Calculated properties

When an In atom (neighbours O at 2.10, 2.19, 2.20 and 2.51 Å; nearest metal Zn at 2.97 Å; 2.39 Å from the defect) with the most spin in its sphere at an O vacancy holding one H (charge 0; as H on metal; the missing O was bonded to 1 In and 2 Ga; nearest metals Ga at 1.8 Å, Ga at 2.0 Å, In at 2.4 Å, Zn at 3.3 Å and In at 3.6 Å) in amorphous In-Ga-Zn oxide (In:Ga:Zn = 1:3:2) is calculated with HSE06 on r2SCAN geometries (remark: not checked against measurements; a learned potential made the glass; this method's Ga and In couplings were 30 to 70% too small in two measured radicals; the isotropic part lacks core polarization; this form is never the stable one in HSE06), the isotropic ¹¹⁵In hyperfine coupling is 6759 MHz, the principal ¹¹⁵In hyperfine value (smallest in size) is 6674 MHz, the principal ¹¹⁵In hyperfine value (middle in size) is 6684 MHz and the principal ¹¹⁵In hyperfine value (largest in size) is 6919 MHz.

When a foreign In atom on the (110) crystal face of W [#229] (stepped (5 4 -1) surface without reconstruction, 11.6 Å terraces, step edges parallel to [1-11] and decorated with In adatoms 8.2 Å apart) is calculated with GGA-PBEsol, the height above the unrelaxed step edge is 0.09 Å, the offset from the unrelaxed step edge towards the lower terrace is 2.59 Å and the shortest In-W distance is 2.85 Å.